Calculated properties

formula, space group, theory, heat of formation [eV atom⁻¹]
NbTiO4, No. 14, MACE-MPA-0 (machine-learned potential), -2.88